According to r²SCAN+rVV10, CuIn2AsS2 (Cm) has a G of 26 GPa and an E of 70 GPa.

According to DFT (r2SCAN), KTb2CuTe4 (Cmcm, orthorhombic) has a G of 20 GPa and an E of 52 GPa.

According to DFT (r2SCAN), BaNiO3 (Pm-3m, cubic) has a G of 70 GPa and an E of 180 GPa.

According to DFT (r2SCAN), Sc2CoZn (Fm-3m) has a G of 50 GPa and an E of 126 GPa.